Simulation summary

single Mo atom adsorbed on the Al(111) surface at a biaxial tensile strain of 3% by r2SCAN+rVV10 (remark: functionals disagree on its spin) → closest Al separation at the diffusion saddle point (lowest-barrier hop) 2.58 Å, Δz from the clean surface's topmost atom, at the saddle point of the hop with the lowest activation energy 1.92 Å, Bader partial charge at the lowest-barrier hop's transition state -1.00 e, absolute Hirshfeld spin moment of the adatom at the saddle point of the easiest hop 3.41 Bohr magnetons